DFT results

With HSE06, we obtain for Nb on Si's site in α-quartz SiO2 (space group P3221) (net spin 2 μB at charge -1 and 1 μB at charge -2) (remark: a lower electronic state was found; one vibration describes it poorly; from an extrapolated curve; such values missed their lab check) a Huang Rhys factor (charge -2, from the geometry of charge -1) of 68. Calculations on the gas-phase dissociative electron attachment e⁻ + SiCpF → SiF⁻ + Cp with B2GP-PLYP-D3(BJ)//ωB97X-D3(BJ) (remark: not checked against measurements) yield a thermochemical threshold energy at 0 K of 2.54 eV. With r2SCAN+rVV10, we obtain for W_2 cluster adsorbed on Ti(0001) (lowest-energy isomer identified, without surface reaction) (remark: this method missed its lab check; the slab's magnetism may be an artefact) a binding energy per atom against isolated adatoms (positive if bound) of 0.54 eV, an energy to detach one atom as an isolated adatom of 1.09 eV, an energy per atom relative to the bulk metal of 2.33 eV and a binding energy per atom against free atoms (positive if bound) of 6.03 eV. With r²SCAN, we obtain for a BTO(100) slab (space group No. 99) (tetragonal perovskite structure, 15.9 Å slab, relaxed in the 1×1 cell, cut between atomic planes 1.99 Å apart, with Ti and O outermost on one side and Ba and O on the other, on the side cut with Ba and O outermost, for the outermost O atom) (remark: in r2SCAN the structure is unstable, or nearly so, even before it's strained; may depend on the slab's thickness) an outward displacement from the bulk site of -0.06 Å, a lateral displacement from the bulk site of 0.01 Å, a Bader charge of -1.34 e and a shortest O-Ti distance of 1.883 Å. With ωB97M-V without VV10//ωB97X-D3(BJ), we obtain for gaseous Rh(dmae) (name: (2-dimethylaminoethoxo)rhodium) (remark: a ground state's spin is unsure; spin-contaminated) a dipole moment of 4.47 D. Calculations on the gas-phase ion-pair formation e⁻ + RuOCl3 → RuCl3⁺ + O⁻ + e⁻ with PBE0-D3(BJ)//ωB97X-D3(BJ) (remark: not checked against measurements) yield a thermochemical threshold energy at 0 K of 12.12 eV. Calculations on one Ar atom in BPSG oxide with atomic ratios B/Si = 3/14 and P/Si = 2/14 (simulation cell Si₂₈B₆P₄O₇₅) (at the bottleneck of one simulation cell, in a ring of 5 Si, 1 B, 1 P and 7 O atoms, centered 2.04 Å from the nearest atom of the unperturbed glass, shortest contact Ar–O 2.60 Å) with rev-vdW-DF2 on r2SCAN+rVV10 geometries (remark: not checked against measurements; the glass is a bond-switching model) yield a barrier to permeation (highest point of the easiest path through the glass, relative to the free gas) of 1.08 eV and a barrier to diffusion (highest point of the easiest path through the glass, relative to the lowest site) of 1.23 eV. Calculations on the loss of one H atom from adsorbed CH₃CC to the Mo(321) surface, leaving CH₂CC* and H* with optB88-vdW//rev-vdW-DF2 (remark: not checked against measurements) yield a reaction energy (each species adsorbed separately) of -0.23 eV. Calculations on an O atom (bonded to 2 In and 2 Zn at 1.92 to 2.41 Å) in amorphous indium-zinc oxide (1:2 In:Zn) (pristine, quenched model 2) with r²SCAN (remark: such values missed their lab check; a learned potential made the glass) yield a quadrupole coupling C_Q of ¹⁷O of 3.36 MHz and a field-gradient asymmetry η of 0.18. Calculations on single lithium adatom on an unsupported perfect monolayer of h-BN (adsorption minimum, periodically repeated 72-atom sheet) with HSE06+rVV10 on r2SCAN+rVV10 geometries yield a highest filled level relative to the vacuum (on the atom's side) of -3.09 eV and a lowest empty level relative to the vacuum (on the atom's side) of -1.75 eV. With r2SCAN+rVV10, we obtain for the reaction MoCl5 → MoCl4* + Cl* at a full inhibitor layer of trimethoxy(phenyl)silane (bound by SiPh(OMe)3 → SiC8H11O2* + CH3O*; 1.1 per nm²) on bare TiN(100) (1.78 nm² cell) (remark: its electronic state is in doubt) a reacting Mo-Cl distance at the transition state of 3.68 Å, a reacting Mo-Ti distance at the transition state of 2.84 Å and a reacting Cl-Ti distance at the transition state of 3.20 Å. Calculations on an O atom (bonded to 3 In and 1 Ga; 3.23 Å from the defect) at interstitial H (charge -1; as a hydroxyl; nearest metals In at 2.6 Å, In at 2.8 Å, In at 2.9 Å, Ga at 3.0 Å and In at 3.1 Å) in amorphous In-Ga-Zn oxide (In:Ga:Zn = 2:2:1) with LAK on r2SCAN geometries (remark: such values missed their lab check; a learned potential made the glass; the structure isn't a minimum in HSE06; metals trap two of the electrons, and in HSE06 such forms are almost never as stable as charge +1; includes a lasting rearrangement of the glass) yield a quadrupole coupling C_Q of ¹⁷O of 3.10 MHz.